First-principles data

According to transition-state theory on rev-vdW-DF2//r2SCAN+rVV10, the reaction [C5H6O2]H* + HfCp(OMe)3 → [C5H6O2]Hf(C5H5)(OMe)2* + MeOH (HfCp(OMe)3 = (cyclopentadienyl)trimethoxohafnium) at a full inhibitor layer of acetylacetone (enol) (bound by Hacac → C5H7O2* + ½ H2; 2.5 per nm²) on clean Ru(0001) surface (surface cell area 1.57 nm², p = 10 Pa) (remark: not checked against measurements; with estimated vibrations) has a log10 of the rate constant of the reaction from the adsorbed state in s⁻¹ (250 °C) of 0.4.
At the transition-state theory on rev-vdW-DF2//r2SCAN+rVV10 level, the reaction Si(nPr)Cl3 → SiC3H7Cl2* + Cl* (Si(nPr)Cl3 = trichloro(propyl)silane) on non-crystalline Al$_2$O$_3$ with 7.2 surface OH groups per square nanometer (surface cell area 1.11 nm², p = 10 Pa) (remark: this method missed its lab check on sticking probabilities; includes a surface proton's move; one patch of a glass that a learned potential made; the slab has a lower form; with estimated vibrations) shows a log10 of the rate constant of the reaction from the adsorbed state in s⁻¹ (250 °C) of 9.3.
According to transition-state theory on optB88-vdW//r2SCAN+rVV10, the reaction [C4H12NSi]* + Ru(cymene)(chd) → [C4H12NSi]Ru(cymene)* + chd (Ru(cymene)(chd) = (1,3-cyclohexadiene)(p-cymene)ruthenium) at a full inhibitor layer of bis(dimethylamino)dimethylsilane (bound by SiMe2(NMe2)2 + H* → SiC4H12N* + C2H7N; 2.1 per nm²), less one molecule per cell, on non-crystalline SiO$_2$ with 4.1 surface OH groups per square nanometer (surface cell area 1.45 nm², p = 10 Pa) (remark: not checked against measurements; from a constrained structure, not a true saddle; one patch of a glass that a learned potential made; the reference layer relaxed to a lower form; the slab has a lower form; the true top may be higher; with estimated vibrations) has a log10 of the rate constant of the reaction from the adsorbed state in s⁻¹ (250 °C) of -13.3.
At the transition-state theory on optB88-vdW//r2SCAN+rVV10 level, the reaction Mo(CO)6 → Mo(CO)6* (between the inhibitors) at a full inhibitor layer of 2,2,6,6-tetramethyl-3,5-heptanedione (enol) (bound by Hthd → C11H19O2* + ½ H2; 1.3 per nm²) on bare W(110) (1.48 nm² cell, gas at 10 Pa) (remark: not checked against measurements; from a constrained structure, not a true saddle; its electronic state is in doubt; the top may be a constrained point on the way into the layer; with estimated vibrations) shows a log10 of the rate constant of the reaction from the adsorbed state in s⁻¹ (250 °C) of -2.1.
According to transition-state theory on optB88-vdW//r2SCAN+rVV10, the reaction MoO2(acac)2 → C10H13MoO6* + H* (by C-H scission; MoO2(acac)2 = bis(acetylacetonato)dioxomolybdenum) at a full inhibitor layer of acetylacetone (enol) (bound by Hacac → C5H7O2* + ½ H2; 3.3 per nm²) on bare Mo(110) (1.54 nm² cell, gas at 10 Pa) (remark: not checked against measurements; an unconfirmed saddle; with estimated vibrations) has a log10 of the rate constant of the reaction from the adsorbed state in s⁻¹ (250 °C) of -10.5.
At the transition-state theory on optB88-vdW//r2SCAN+rVV10 level, the reaction SiMe2(nBu)(NMe2) → SiMe2(nBu)* + NMe2* (SiMe2(nBu)(NMe2) = butyl(dimethylamino)dimethylsilane) on non-crystalline HfO$_2$ with 6.7 surface OH groups per square nanometer (surface cell area 1.19 nm², p = 10 Pa) (remark: r2SCAN+rVV10 missed its lab check on sticking probabilities; a lower path may exist; crowded by its periodic images; one patch of a glass that a learned potential made; with estimated vibrations) shows a log10 of the rate constant of the reaction from the adsorbed state in s⁻¹ (250 °C) of -4.9.
At the transition-state theory on HSE06-D3(BJ)//r2SCAN+rVV10 level, the reaction N-[C4H8O]* + HfI4 → N-HfI3* + [C4H8O]I* at a full inhibitor layer of butanal (bound by butanal → C4H8O*; 0.9 per nm²) on amorphous Si$_3$N$_4$, surface groups: 4.3 NH$_2$/nm² + 4.3 NH/nm² (surface cell area 1.16 nm², p = 10 Pa) (remark: not checked against measurements; an unconfirmed saddle; its edge-sharing tetrahedra may be unusually reactive; one patch of a glass that a learned potential made; the slab has a lower form; with estimated vibrations) shows a log10 of the rate constant of the reaction from the adsorbed state in s⁻¹ (250 °C) of 0.5.
According to transition-state theory on HSE06-D3(BJ)//r2SCAN+rVV10, the reaction O-[C4H13NSi]* + HfCl4 → O-HfCl3* + [C4H13NSi]Cl at a full inhibitor layer of bis(dimethylamino)dimethylsilane (bound by SiMe2(NMe2)2 + 2 H* → SiC4H13N* + C2H7N; 2.0 per nm²), less one molecule per cell, on amorphous WO$_3$ slab with a surface OH density of 4.1 per nm², modeling the native oxide on tungsten (surface cell area 1.46 nm², p = 10 Pa) (remark: not checked against measurements; an upper limit; one patch of a glass that a learned potential made; the product isn't quite the equation's; with estimated vibrations) has a log10 of the rate constant of the reaction from the adsorbed state in s⁻¹ (250 °C) of -17.9.
According to transition-state theory on rev-vdW-DF2//r2SCAN+rVV10, the reaction N-H* + SiH4 → N-SiH3* + H2 on amorphous Si$_2$N$_2$O surface model with NH$_2$, OH and NH groups at respective areal densities of 1.7, 3.4 and 3.4 nm⁻² (surface cell area 1.18 nm², p = 10 Pa) (remark: this method missed its lab check on sticking probabilities; its edge-sharing tetrahedra may be unusually reactive; one patch of a glass that a learned potential made; the slab has a lower form; with estimated vibrations) has a log10 of the rate constant of the reaction from the adsorbed state in s⁻¹ (250 °C) of -2.3.
According to transition-state theory on ωB97M-V//r2SCAN+rVV10, the reaction O-H* + Ru(tmm)(CO)3 → O-Ru(CO)3(tmm·H)* (Ru(tmm)(CO)3 = tricarbonyl(trimethylenemethane)ruthenium) at a full inhibitor layer of (dimethylamino)trimethylsilane (bound by SiMe3(NMe2) + H* → SiC3H9* + C2H7N; 3.0 per nm²) on hydroxylated m-ZrO$_2$($\bar{1}$11), bridging OH coverage 4.5 nm⁻² (surface cell area 1.33 nm², p = 10 Pa) (remark: not checked against measurements; from a constrained structure, not a true saddle; with estimated vibrations) has a log10 of the rate constant of the reaction from the adsorbed state in s⁻¹ (250 °C) of -27.9.
At the transition-state theory on rev-vdW-DF2//r2SCAN+rVV10 level, the reaction Mo(PhEt)2 → Mo(PhEt)* + PhEt* (Mo(PhEt)2 = bis(ethylbenzene)molybdenum) at a full inhibitor layer of ethanol (bound by EtOH → C2H5O* + ½ H2; 6.7 per nm²) on clean TiN(100) surface (surface cell area 1.78 nm², p = 10 Pa) (remark: not checked against measurements; a structure isn't fully relaxed; a surface atom is drawn up, over an unknown barrier; from a constrained structure, not a true saddle; its electronic state is in doubt; with estimated vibrations) shows a log10 of the rate constant of the reaction from the adsorbed state in s⁻¹ (250 °C) of -68.9.
At the transition-state theory on rev-vdW-DF2//r2SCAN+rVV10 level, the reaction SiH2I2 → SiHI2* + H* on bare Cu(111) (0.88 nm² cell, gas at 10 Pa) (remark: this method missed its lab check on sticking probabilities; the adsorbed molecule has a nearly broken bond; with estimated vibrations) shows a log10 of the rate constant of the reaction from the adsorbed state in s⁻¹ (250 °C) of 2.0.